Computed values

SevenNet-l3i5 (machine-learned potential) run on Ti3NbSi8 (C222) finished: atomic volume = 14.3 A^3/atom
GFN1-xTB (tight binding) run on GeSi2N4 (Pm), -1.5% uniaxial strain parallel to [010] finished: atomic volume = 11.7 A^3/atom